compound; case; functional; remark; ⁶⁷Zn NQCC (C_Q) [MHz]
amorphous InGaZnO4 with a low mass density of 5.53 g cm⁻³; "Zn atom (bonded to 4 O; 2.47 Å from the defect) at an O vacancy holding one H (charge -1; as H on metal; the missing O was bonded to 1 In and 2 Zn; nearest metals Zn at 1.2 Å, In at 1.9 Å, Zn at 2.1 Å, Ga at 3.1 Å and Zn at 3.7 Å)"; LAK on r²SCAN geometries; "such values missed their lab check; a learned potential made the glass; metals trap two of the electrons, and in HSE06 such forms are almost never as stable as charge +1; includes a lasting rearrangement of the glass"; 36.2